Compound  Case  Functional  Remark  ⁶⁷Zn quadrupole coupling constant (C_Q) [MHz]  Electric-field-gradient (EFG) asymmetry η
amorphous InGaZnO4  Zn atom (bonded to 4 O; 2.95 Å from the defect) at an O vacancy holding one H (charge +1; as H on metal; the missing O was bonded to 1 In, 1 Ga and 1 Zn; nearest metals Ga at 1.8 Å, Zn at 2.1 Å, In at 2.4 Å, Zn at 3.0 Å and Ga at 3.5 Å)  r2SCAN  such values missed their lab check; a learned potential made the glass; includes a lasting rearrangement of the glass  17.5  0.62